| Formula | Space group | Case | Functional | Result | measured |
|---|---|---|---|---|---|
| GeAsTe2 | No. 123 | (111)-oriented surface | r²SCAN+rVV10 | WF 4.58 eV | - |
| Sr2Ag16Hg | No. 160 | - | r2SCAN | K0 77 GPa | - |
| Y3Mg2Tl | No. 164 | (10-12)-oriented surface | RPBE | RPBE-calculated chlorine adsorption energy ΔE_Cl* -2.632 eV | - |
| Y3Fe2Ga3O12 garnet | - | (100)-oriented surface | r²SCAN+U | specific surface energy 1.78 J/m2 | - |
| Cd3Te2Se | No. 36 | - | G0W0@r²SCAN (with r²SCAN's spin-orbit coupling added) | calculated spin-orbit-corrected G0W0 minimum direct gap 1.58 eV; lowest direct bandgap relative to the fundamental bandgap (one-shot GW with spin-orbit interaction) 0.00 eV | - |
| ilmenite-type lithium metaarsenate | - | - | HSE06 | magnetic moment 0.00 μB per atom | - |
| Ta2Ni3Rh3 | No. 47 | - | PBEsol | E_form -0.51 eV per atom | - |
| Sc2GaC | No. 194 | - | r2SCAN | calculated density 4.13 g cm⁻³; formation energy ΔEcp relative to the most competing phases 70 meV atom⁻¹; cohesive energy 5.25 eV per atom; DOS(EF) 0.56 per eV per atom | - |
| Fe3Co | No. 123 | (211)-oriented surface | RPBE | specific surface energy 2.34 J/m2 | - |
| β-tin | - | (100)-oriented surface | r2SCAN | WF 4.19 eV | work function = 4.4 eV ((100) face) |
| CdI2-type tin(IV) selenide | - | (0001)-oriented surface | r²SCAN+rVV10 | specific surface energy 0.14 J/m2 | - |
| KDP | No. 2 | - | r²SCAN+rVV10 | E_form -1.99 eV per atom | KH2PO4 (I-42d): formation enthalpy = -1568.3 kJ/mol, or -2.0318 eV/atom (298 K) |